DFT results

[r2SCAN+rVV10] α-cristobalite SiO2(101) with 4.9 single silanols per nm², reaction In-O-H* + Zr(NMe2)4 → In-O-Zr(NMe2)3* + HNMe2 (next cycle's ligand exchange; following O-H* + InMe3 → O-InMe2* + CH4 and then O-InMe2* + H2O → O-InMe(OH)* + CH4 and then O-InMe(OH)* + H2O → O-In(OH)2* + CH4; the grafted In is bonded to one O and one OH of the surface), 1.63 nm² cell (remark: the starting surface has a lower form): change in zero-point energy from the adsorbed initial state to the transition state = -0.04 eV, zero-point energy of the transition state relative to that of the isolated reactants = -0.05 eV, ZPE contribution to the adsorption energy of the intact reactant = 0.00 eV, ΔZPE (separated reactants → separated products) = 0.04 eV